Computed values

With DFT (PBEsol), we obtain for NiRhF6 (R-3, #148) (fixed GeRhF6 cell) a D(E) averaged from about 0.2 eV below to about 0.2 eV above EF of 0.693 states/eV per atom, a spin polarisation of the electronic states near the Fermi level of -81.89 % and a largest local spin magnetic moment μ_spin of 1.720 μB.
Calculations on molybdenum(VI) oxide (MoO3) (P6/mmm, #191) with hybrid DFT (HSE06) yield a lowest Γ-point phonon frequency excluding acoustic modes (imaginary reported as negative) of -565.0 cm^-1.
Calculations on CeAu2P2 (I4/mmm, #139) with DFT (PBEsol) yield a crystal density of 10.78 g/cm³, an average nearest-neighbor distance of 2.587 Å, a unit-cell parameter a of 3.958 Å, a lattice parameter c of 11.72 Å and an average distance from the Au site to its 4 nearest neighbors of 2.664 Å.
With DFT-LDA, we obtain for LaNi4Ag (F-43m, #216) (fixed LaPt4Ag cell) a D(E) averaged from about 0.2 eV below to about 0.2 eV above EF of 1.391 states/eV per atom, a spin polarisation of the electronic states near the Fermi level of -10.88 % and a largest local spin magnetic moment μ_spin of 0.121 μB.
Calculations on AuCuCl6 (R-3, #148) with SevenNet-l3i5 (machine-learned potential) (remark: without LO-TO splitting) yield a highest-frequency Γ mode without LO–TO splitting of 274 cm^-1.
With MACE-MPA-0 (machine-learned potential), we obtain for LiHfNO (Pmmn, #59) a lowest Γ-point phonon frequency excluding acoustic modes (imaginary reported as negative) of 90.83 cm^-1.
With DFT (PBEsol), we obtain for Rb2CoF4 (I4/mmm, #139) (magnetic ordering: ferromagnetic) a D(E) averaged from about 0.4 eV below to about 0.4 eV above EF of 0.512 states/eV per atom, a spin polarisation of the electronic states near the Fermi level of -99.38 % and a largest local spin magnetic moment μ_spin of 2.615 μB.
With DFT (PBEsol), we obtain for low-temperature monoclinic BaBiO3 (P21/c) a minimum nearest-neighbour distance for Bi of 2.139 Å.
With hybrid DFT (HSE06), we obtain for CoAl3 (P63/mmc) (+2.25% uniaxial strain along [0001]) a D(E) averaged from about 0.2 eV below to about 0.2 eV above EF of 0.145 states/eV per atom, an E_strained − E_unstrained of 6.146 meV/atom and an applied uniaxial stress (σ > 0 for tension) of 6.271 GPa.
With GLLB-SC, we obtain for In2ZrCl6 (P-31m, #162) (at 3 GPa) a calculated electronic band gap of 2.66 eV.
With optB88-vdW, we obtain for Pt5Ni4Co (P4/mmm, #123) (sheared by +5.4% between the [110] and [001] axes) a calculated electronic band gap of 0.00 eV.
With rVV10, we obtain for C6Br6 (P21/c) a G_Hill of 7.94 GPa, a VRH Young's modulus of 20.59 GPa and a νH of 0.297.